Q: What does r²SCAN give for V5O6 (space group C2/m)?
A: The net spin moment is 0.00 Bohr magnetons per atom.

Q: What does r²SCAN give for Fe6CoGe (space group R-3m, No. 166)?
A: The net spin moment is 2.21 Bohr magnetons per atom.

Task: estimate the r²SCAN+rVV10 result for ZrMo2O7 (space group P-1).
Answer: net spin moment 0.00 Bohr magnetons per atom

Task: estimate the r²SCAN+U result for CuNiCoFeO4 (space group P2/c, No. 13).
Answer: net spin moment 0.00 Bohr magnetons per atom

Task: estimate the r²SCAN result for MoGa2Si (space group Cmcm, No. 63).
Answer: net spin moment 0.00 Bohr magnetons per atom

Q: What does r²SCAN give for NiWN2 (space group P6_3/mmc, No. 194)?
A: The net spin moment is 0.00 Bohr magnetons per atom.

Q: What does r²SCAN+U give for Sr2YCrO5 (space group P-421m)?
A: The net spin moment is 0.00 Bohr magnetons per atom.

Q: What does r²SCAN give for CaCo3O6 (space group Cmcm) (remark: the magnetic order is undecided)?
A: The net spin moment is 0.00 Bohr magnetons per atom.

Task: estimate the r²SCAN+U+rVV10 result for MnFe6In4GaO18 (space group Pnnm) (remark: the magnetic order is undecided).
Answer: net spin moment 0.00 Bohr magnetons per atom

Q: What does r²SCAN give for LaPd2Al3 (space group P6/mmm, No. 191)?
A: The net spin moment is 0.00 Bohr magnetons per atom.

Task: estimate the r²SCAN+U result for α-PbO2-type GeO2 (space group Pbcn, No. 60).
Answer: net spin moment 0.00 Bohr magnetons per atom

Q: What does r²SCAN+U give for MgTiO2 (space group P6_3/mmc, No. 194)?
A: The net spin moment is 0.00 Bohr magnetons per atom.

Q: What does r²SCAN give for Ag3VO4 (space group Pmn21)?
A: The net spin moment is 0.00 Bohr magnetons per atom.

Q: What does GGA-PBEsol give for YSc3O6 (space group R3, No. 146)?
A: The net spin moment is 0.00 Bohr magnetons per atom.

Q: What does r²SCAN give for Ta12W12Os5Au3 (space group Im-3, No. 204)?
A: The net spin moment is 0.00 Bohr magnetons per atom.

Task: estimate the r²SCAN result for MgPtMoO6 (space group I4_1/amd, No. 141).
Answer: net spin moment 0.00 Bohr magnetons per atom

Task: estimate the r²SCAN+rVV10 result for Ba3(PO4)2 (space group R-3m, No. 166).
Answer: net spin moment 0.00 Bohr magnetons per atom

Task: estimate the r²SCAN result for BaY2TiO6 (space group P63/mcm).
Answer: net spin moment 0.00 Bohr magnetons per atom

Q: What does r²SCAN+rVV10 give for BiGa3O6 (space group Pnma, No. 62)?
A: The net spin moment is 0.00 Bohr magnetons per atom.

Task: estimate the r²SCAN+rVV10 result for Li2BaTe2 (space group Pnma, No. 62).
Answer: net spin moment 0.00 Bohr magnetons per atom

Q: What does r²SCAN give for AuGaSiO5 (space group P2/m, No. 10)?
A: The net spin moment is 0.00 Bohr magnetons per atom.

Q: What does r²SCAN+U give for LaNi2NO5 (space group P1, No. 1)?
A: The net spin moment is 0.00 Bohr magnetons per atom.

Q: What does r²SCAN+rVV10 give for Gd2SnO5 (space group C2/m)?
A: The net spin moment is 0.00 Bohr magnetons per atom.

Task: estimate the r²SCAN result for Ti2P (space group Pnnm, No. 58).
Answer: net spin moment 0.00 Bohr magnetons per atom

Q: What does r²SCAN give for TlRuO4 (space group P-1, No. 2)?
A: The net spin moment is 0.00 Bohr magnetons per atom.

Q: What does r²SCAN+rVV10 give for NiHfS3 (space group P3m1, No. 156)?
A: The net spin moment is 0.00 Bohr magnetons per atom.

Q: What does r²SCAN+rVV10 give for NbSeO4 (space group P-1)?
A: The net spin moment is 0.00 Bohr magnetons per atom.

Q: What does r²SCANh give for Nb3N5 (space group Cmcm, No. 63)?
A: The net spin moment is 0.00 Bohr magnetons per atom.

Q: What does r²SCAN give for Nb5N4 (space group P1)?
A: The net spin moment is 0.00 Bohr magnetons per atom.

Q: What does r²SCAN give for Ti2Zn5Sn (space group P4/mmm)?
A: The net spin moment is 0.00 Bohr magnetons per atom.

Q: What does r²SCAN+U give for Fe23O32 (space group P-4m2)?
A: The net spin moment is 0.91 Bohr magnetons per atom.

Task: estimate the r²SCAN result for V4Si (space group P4_2/m, No. 84) (remark: the magnetic order is undecided).
Answer: net spin moment 0.05 Bohr magnetons per atom